First-principles data

Compound, Case, Method, Remark, Result
clean W(110) surface, "reaction [C2H5O]* + MoF6 → F* + [C2H5O]MoF5 at a full inhibitor layer of ethanol (bound by EtOH → C2H5O* + ½ H2; 6.7 per nm²), slab cell with a surface area of 1.48 nm²", optB88-vdW//r2SCAN+rVV10, not checked against measurements, reaction energy (from the separated reactants to the adsorbed products) -1.24 eV; reaction energy (from the separated reactants to the separated products) -0.23 eV
amorphous HfO₂ with 6.7 OH per nm² after the reaction O-H* + Ru(C₆H₆)(chd) → O-Ru(C₆H₆)(chd·H)*, "reaction Ru(C6H6)(chd·H)* + H2 → RuH(C6H6)(chd·H)* + H* (with that H on an atom that held the fragment), slab cell with a surface area of 1.19 nm²", optB88-vdW//r2SCAN+rVV10, not checked against measurements; one patch of a glass that a learned potential made, reaction energy (from the separated reactants to the adsorbed products) 0.62 eV